Calculated properties

With HSE06, we obtain for the (211) surface of K2Sn2O3 in I213 (ending in KSn (out of KSnO) over 2 O, from the bulk band edges) an electron affinity χ of 1.69 eV.